Simulation summary

GaAlAs2 [P-4m2] by PBE+D3(BJ) -> volume 22.9 Å³/atom
Ga4AlAsPSb3 [P1] by PBE -> volume 26.6 Å³/atom